First-principles data

At the PBEsol ΔSCF on r²SCAN+rVV10 geometries level, a surface In atom (bonded to 5 O, and to Cl of the adsorbate; 1.3 Å below the adsorbate-free surface's top heavy atom) beside intact adsorbed MoO2Cl2 on bixbyite In$_{2}$O$_{3}$ exposing an adsorbate-free (111) plane (coverage 0.56 × 10¹⁴ cm⁻²) (remark: its lab check passed, but had no case like this; its calibration, in a metal, may not carry over; at best metastable, as a reacted form is lower) shows an E$_{B}$(In 3d5/2) (adsorbate-free surface E$_{vac}$ = 0, calibrated to one experimental line) of 449.78 eV.